Calculated properties

DFT (r2SCAN) run on Sc3ZrSb2 [P-4m2, #115] finished: minimum Sc–Sb interatomic distance = 2.94 Å, minimum Sc–Zr interatomic distance = 2.99 Å
DFT (r2SCAN) run on Pd21Ge8 [I41/a, #88] finished: minimum Pd–Ge interatomic distance = 2.51 Å
DFT (r2SCAN) run on ScRh3 [Pm-3m] finished: minimum Sc–Rh interatomic distance = 2.75 Å
r2SCAN+rVV10 run on RbTlHfBr6 [P-31c, #163] finished: minimum Hf–Br interatomic distance = 2.61 Å, minimum Tl–Br interatomic distance = 3.29 Å, minimum Rb–Br interatomic distance = 3.37 Å
r2SCAN+rVV10 run on Ca2AsAt [R-3m, #166] finished: minimum Ca–As interatomic distance = 2.91 Å, minimum Ca–At interatomic distance = 3.46 Å
r2SCAN+U run on YCu3Rh4O12 [Im-3] finished: minimum Cu–O interatomic distance = 1.95 Å, minimum Rh–O interatomic distance = 1.99 Å, minimum Y–O interatomic distance = 2.57 Å
DFT (r2SCAN) run on Hf3Pt4 [R-3, #148] finished: minimum Hf–Pt interatomic distance = 2.70 Å, shortest Pt–Pt distance = 2.77 Å
r2SCAN+U run on Na2MgMnO4 [P2/m, #10] finished: minimum Mn–O interatomic distance = 1.91 Å, minimum Mg–O interatomic distance = 2.06 Å, minimum Na–O interatomic distance = 2.28 Å
r2SCAN+rVV10 run on La6Si2SbTe3 [C2/m] finished: minimum La–Si interatomic distance = 3.04 Å, minimum La–Sb interatomic distance = 3.19 Å, minimum La–Te interatomic distance = 3.24 Å
r2SCAN+U run on CdNi(SO4)2 [P-3m1, #164] finished: minimum S–O interatomic distance = 1.45 Å, minimum Ni–O interatomic distance = 2.05 Å, minimum Cd–O interatomic distance = 2.40 Å
r2SCAN+rVV10 run on Rb2NaMgCl5 [Cmc21, #36] finished: minimum Mg–Cl interatomic distance = 2.48 Å, minimum Na–Cl interatomic distance = 2.55 Å, minimum Rb–Cl interatomic distance = 3.11 Å
DFT (r2SCAN) run on AgScSnSeS2 [Cmcm] finished: minimum Ag–S interatomic distance = 2.44 Å, minimum Sc–S interatomic distance = 2.60 Å, minimum Sc–Se interatomic distance = 2.67 Å, minimum Sn–Se interatomic distance = 2.72 Å
DFT (r2SCAN) run on LaCu2Ag2 [I4/mmm, #139] finished: shortest Cu–Cu distance = 2.40 Å, minimum Cu–Ag interatomic distance = 2.65 Å, minimum La–Cu interatomic distance = 3.13 Å
DFT (r2SCAN) run on CoRh2Te2 [Ibam, #72] finished: minimum Co–Te interatomic distance = 2.51 Å, minimum Rh–Te interatomic distance = 2.58 Å
DFT (r2SCAN) run on Y3Pt4Ge2 [C2/m] finished: minimum Pt–Ge interatomic distance = 2.48 Å, minimum Y–Pt interatomic distance = 2.94 Å
r2SCAN+rVV10 run on Ca2BiAs2 [P4/mbm, #127] finished: minimum Ca–As interatomic distance = 2.96 Å, minimum Bi–As interatomic distance = 3.00 Å
r2SCAN+rVV10 run on Fr2CdTe2 [Ibam, #72] finished: minimum Cd–Te interatomic distance = 2.87 Å, minimum Fr–Cd interatomic distance = 3.92 Å
DFT (r2SCAN) run on La3Au2 [C2/m] finished: shortest Au–Au distance = 2.92 Å, minimum La–Au interatomic distance = 3.00 Å
DFT (r2SCAN) run on CuPdF4 [Pc, #7] finished: minimum Cu–F interatomic distance = 1.87 Å, minimum Pd–F interatomic distance = 2.15 Å
DFT (r2SCAN) run on Sc4Ni2PtAu [R-3m] finished: minimum Sc–Ni interatomic distance = 2.72 Å, minimum Sc–Pt interatomic distance = 2.77 Å, minimum Sc–Au interatomic distance = 2.83 Å
r2SCAN+rVV10 run on LiAg3HfTe4 [P-43m, #215] finished: minimum Hf–Te interatomic distance = 2.76 Å, minimum Ag–Te interatomic distance = 2.78 Å, minimum Li–Te interatomic distance = 2.82 Å
DFT (r2SCAN) run on ZrRhGe [P-62m, #189] finished: minimum Rh–Ge interatomic distance = 2.54 Å, minimum Zr–Ge interatomic distance = 2.79 Å
DFT (r2SCAN) run on Ce2PrNd3N6 [C2/m, #12] finished: minimum Ce–N interatomic distance = 2.51 Å, minimum Nd–N interatomic distance = 2.53 Å, minimum Pr–N interatomic distance = 2.59 Å
DFT (r2SCAN) run on Sr2PdPtN [P4/mmm, #123] finished: minimum Pt–N interatomic distance = 1.90 Å, minimum Sr–N interatomic distance = 2.68 Å, minimum Sr–Pd interatomic distance = 3.29 Å